First-principles data

Q: What does r²SCAN ΔSCF on r²SCAN+rVV10 geometries give for a surface Hf atom (bonded to 5 O and N, and to O of the adsorbate; 1.2 Å below the adsorbate-free surface's top heavy atom) beside intact adsorbed CO2 on aminated monoclinic HfO2(001) (bridging NH2: 3.8 nm⁻², bridging OH: 3.8 nm⁻²) (surface coverage 0.95 nm⁻²) (remark: its lab check passed, but had no case like this; the surface is metastable, as it has a lower form; its calibration, in a metal, may not carry over; at best metastable, as a reacted form is lower; less sure for a transition metal in a compound)?
A: The Hf 4f7/2 binding energy (referenced to the vacuum level of the adsorbate-free surface, calibrated to one measured line) is 20.85 eV.